DFT results

| Formula | Space group | System | Functional | Remark | Result |
|---|---|---|---|---|---|
| PtPd12In3 | P4/mmm | - | optB88-vdW | - | electronic DOS in a window of about ±0.4 eV centered on the Fermi energy 0.939 states/eV per atom |
| Ba2Ca2MnCoN4 | Cm | - | BEEF-vdW | - | electronic DOS in a window of about ±0.4 eV centered on the Fermi energy 0.476 states/eV per atom; spin polarisation of the electronic states near the Fermi level 2.42 %; maximum spin magnetic moment on a single atom 1.542 Bohr magnetons |
| Co3Ag | P-6m2 | Au substituting for Ag, 1 in 9 | r2SCAN+rVV10 | doubtful: it includes the strain energy of another functional's geometry | substitution energy E_sub -0.4 eV |
| HfZr2S2Te2Se2 | Cm | - | r2SCAN | doubtful: it includes the strain energy of another functional's geometry | heat of formation -1.5 eV atom⁻¹ |
| LaY5Ta2O14 | C2/m | well-separated dopants | HSE06 | - | theoretical max. energy gap near E_F 5.278 eV; theoretical HOMO-LUMO energy gap ΔE_HL 5.278 eV; pair binding energy (negative = bound) -0.030 eV |
| Ba2Y2Ge2O(100) | I4/mmm | 4.6 Å thick film | r2SCAN | - | ionization potential (IP) 1.9 eV |
| Sr3BeN2O(110) | P4/mmm | 10.6 Å thick film | HSE06 | - | average distance from each atom to its closest neighbor 2.063 Å; separation of the film's two opposite outermost atomic planes 8.173 Å; minimum atomic pair distance r_min 1.536 Å |
| ScAuSi(11-20) | P-6m2 | 6.3 Å thick film | v2-sregTM | - | work function Φ 4.4 eV |
| MgV4O10 | P-1 | neutral O vacancy defect (site 3 of 5), supercell of 30 atoms | r2SCAN+D3(BJ)-ATM | - | theoretical HOMO-LUMO energy gap ΔE_HL 0.610 eV |
| Rh12CoNi3 | P4/mmm | - | PBEsol | - | heat of formation 0.1 eV atom⁻¹ |
| Cs2LaAgI6(10-10) | P-3m1 | 21.7 Å thick film | r2SCAN | - | ionization potential (IP) 5.3 eV |
| Ni2Mo3O8 | P63mc | Ga substituting for Ni (4-fold site), 1 in 4 | r2SCAN | doubtful: the moment doesn't fit the electron count, so bands are partly filled on this k-mesh | total magnetization of the cell 6.53 Bohr magnetons; maximum spin magnetic moment on a single atom 1.667 Bohr magnetons |
| ordered GaAs0.8Sb0.2 | I-4m2 | neutral antisite Sb on the Ga sublattice (site 2 of 3), 30-atom supercell, referenced to the pure elements | PBEsol | - | E_form 2.3 eV |
| Fe6Co2PdNi3 | P2/m | - | HSE06 | - | electronic DOS in a window of about ±0.4 eV centered on the Fermi energy 0.391 states/eV per atom; spin polarisation of the electronic states near the Fermi level -49.40 %; maximum spin magnetic moment on a single atom 3.296 Bohr magnetons |
| GaPbIO6 | P312 | (11-20) surface, 10.3 Å film | r2SCAN | - | theoretical band gap 2.5 eV |
| Zr3Si5C8 | P3m1 | - | HSEsol | - | theoretical max. energy gap near E_F 1.367 eV; theoretical HOMO-LUMO energy gap ΔE_HL 1.367 eV |
| BaSr4InAl5 | P-6m2 | Ga at the Al position (3-fold site), site fraction 1/20 | HSE06 | doubtful: it includes the strain energy of another functional's geometry | substitution energy E_sub -0.4 eV |
| RuZnSn4 | I4/mcm | neutral antisite Sn on the Zn sublattice, supercell of 24 atoms | r2SCAN | - | mean outward NN displacement Δr around the defect 0.080 Å; greatest distance moved by any host atom 0.116 Å |
| Mg3YPd4 | P4/mmm | neutral Y vacancy defect, supercell of 32 atoms | r2SCAN | - | electronic DOS in a window of about ±0.4 eV centered on the Fermi energy 0.361 states/eV per atom |
| Pb4SnS2Se3 | R-3m | - | r2SCAN | - | heat of formation -0.6 eV atom⁻¹ |
| GeS2 | I-42d | Br at the S position, site fraction 1/32 | r2SCAN | - | total magnetization of the cell 1 Bohr magnetons; maximum spin magnetic moment on a single atom 0.121 Bohr magnetons |
| FePtCu | Imm2 | (100) surface, 6.7 Å film | PBEsol | - | theoretical band gap 0.0 eV |
| LiAgSO4 | I-4 | Hg at the Ag position, site fraction 1/5 | mBJ | - | total magnetization of the cell 1 Bohr magnetons; maximum spin magnetic moment on a single atom 0.580 Bohr magnetons |
| CdAt2 | R-3m | atomically thin sheet, thickness of 2 layers | LDA | - | ionization potential (IP) 5.9 eV |
| Cs2U2HfTiTe10 | P2/m | - | r2SCAN | - | total magnetic moment per atom 0.3 μ_B/atom |
| Pd2Ni2Zn3 | R-3m | (10-11) surface, 7.0 Å film | TM | - | electronic DOS in a window of about ±0.2 eV centered on the Fermi energy 0.532 states/eV per atom |
| CoRh3As4S4 | R3 | - | HSE06 | - | volume per atom 16 Å³/atom |
| LaS2 | Pnma | Cl at the S position (site 2 of 3), site fraction 1/32 | r2SCAN | - | lattice parameter a 8.197 Å; cell length b 16.54 Å; c 4.123 Å; mean shortest interatomic distance from the doping site 2.960 Å; relative change in mean atomic volume -0.200 % |
| KSrBrI2 | Cmcm | - | SevenNet-l3i5+D3(BJ) (machine-learned potential) | - | arithmetic mean of the Voigt and Reuss shear moduli 6.45 GPa; VRH Young's modulus 17.12 GPa; ν (Hill average) 0.327 |
| GaAlSSe2 | Cc | neutral Se vacancy defect (next to 2 Al and 1 Ga), 30-atom supercell, referenced to the pure elements | SevenNet-l3i5 (machine-learned potential) | - | E_form 3.1 eV |
| Ru2OsP12 | P1 | - | PBEsol | - | heat of formation -0.5 eV atom⁻¹ |
| Ta5Ru | P4/mmm | - | HSEsol+SOC | - | electronic DOS in a window of about ±0.2 eV centered on the Fermi energy 0.587 states/eV per atom |